DFT results

r²SCAN gives SrPd3Rh4O12 in #204 an elastic constant (C11) of 343 GPa, an elastic constant (C12) of 175 GPa and an elastic constant (C44) of 79.7 GPa.
r²SCAN predicts that Cu5In2S7 in #5 has an elastic constant (C46) of -1.2 GPa.